crystal  system  functional  remark  binding energy to a neighboring Hf vacancy (positive = attractive) [eV]
substitutional W on the Hf site in amorphous Hf41Si11N48  average over sites  r2SCAN  not checked against measurements; a learned potential made the glass; sites were chosen for an easy hop of the host's atom  -0.38